Calculated properties

crystal  system  theory  remark  result
Al at the coincidence interface of Cu(111) with N-terminated WC-type TaN(0001)  substituting on the most compressed Cu site, one solute atom per 0.66 nm², matched at 4:3 surface cells, rotated by 30°, TaN strained by -0.6% and -0.6%  r2SCAN  not checked against measurements; an idealized interface, with no sites tried inside the TaN  E_seg relative to a substitutional site in bulk Cu (negative if bound) -0.31 eV
ruthenium at the coincidence-lattice interface of copper (111) with the nitrogen-terminated (111) face of TiN  substituting on the most compressed Cu site, one solute atom per 0.66 nm², matched at 4:3 surface cells, rotated by 30°, TiN strained by -2.4% and -2.4%  r2SCAN  not checked against measurements; an idealized interface, with no sites tried inside the TiN; the two sides sheared, so it depends on the coverage  E_seg relative to a substitutional site in bulk Cu (negative if bound) 0.69 eV
Mn at the Σ7 (321)[-111] symmetric tilt grain boundary in fcc Cu  substituting for Cu 1.8 Å from the boundary plane, one solute atom per 0.96 nm²  r2SCAN  this method missed its lab check  E_seg relative to a substitutional site in bulk Cu (negative if bound) -0.20 eV
Si at the Cu(111)/α-quartz SiO2(0001) coincidence interface with O-terminated SiO2  one solute atom per 0.66 nm², matched at 4:1 surface cells, rotated by 0°, SiO2 strained by 2.8% and 2.8%  RPBE  not checked against measurements; an idealized interface, with no sites tried inside the SiO2  ΔE_seg for the most stable segregation site, bulk Cu substitutional reference (negative = attractive) -1.65 eV
Mn solute at the Cu(111)∥bcc-Ta(110) CSL interface  one solute atom per 0.78 nm², matched at 14:10 surface cells, rotated by 10.2°, Ta strained by 3.1% and -2.7%  PBEsol  not checked against measurements; an idealized interface, with no sites tried inside the Ta  ΔE_seg for the most stable segregation site, bulk Cu substitutional reference (negative = attractive) -0.20 eV
indium at the coincidence interface of copper (111) with silicon-terminated 3C-SiC(111)  one solute atom per 0.72 nm², matched at 13:9 surface cells, rotated by 13.9°, SiC strained by -1.4% and -1.4%  PBEsol  not checked against measurements; an idealized interface, with no sites tried inside the SiC  ΔE_seg for the most stable segregation site, bulk Cu substitutional reference (negative = attractive) -0.05 eV
Si at the Cu(111)/β-Si3N4(0001) coincidence interface  one solute atom per 0.50 nm², matched at 9:1 surface cells, rotated by 0°, Si3N4 strained by -0.3% and -0.3%  PBEsol  not checked against measurements; an idealized interface, with no sites tried inside the Si3N4  ΔE_seg for the most stable segregation site, bulk Cu substitutional reference (negative = attractive) -0.25 eV
Ag at the coincidence interface of Cu(111) with two sheets of graphene  substituting on the most compressed Cu site, one solute atom per 0.66 nm², matched at 12:13 surface cells, rotated by 16.1°, graphene strained by -1.5% and -1.5%  r²SCAN+rVV10  not checked against measurements; an idealized interface, with no sites tried inside the graphene  E_seg relative to a substitutional site in bulk Cu (negative if bound) 0.02 eV
Al segregated to the coincidence interface between Cu(111) and Mo(110)  substituting on the most compressed Cu site, one solute atom per 1.11 nm², matched at 10:8 surface cells, rotated by 5.3°, Mo strained by 0.3% and -1.7%  r2SCAN  not checked against measurements; an idealized interface, with no sites tried inside the Mo  E_seg relative to a substitutional site in bulk Cu (negative if bound) 0.03 eV
Ti segregated to the coincidence interface between Cu(111) and Ru(0001)  one solute atom per 0.72 nm², matched at 13:12 surface cells, rotated by 16.1°, Ru strained by -2.7% and -2.7%  r2SCAN  not checked against measurements; an idealized interface, with no sites tried inside the Ru  ΔE_seg for the most stable segregation site, bulk Cu substitutional reference (negative = attractive) -1.04 eV
Ag at the coincidence interface of Cu(111) with N-terminated wurtzite AlN(000-1)  substituting on the most open Cu site, one solute atom per 0.72 nm², matched at 13:9 surface cells, rotated by 13.9°, AlN strained by -2.2% and -2.2%  r2SCAN  not checked against measurements; an idealized interface, with no sites tried inside the AlN  E_seg relative to a substitutional site in bulk Cu (negative if bound) -0.24 eV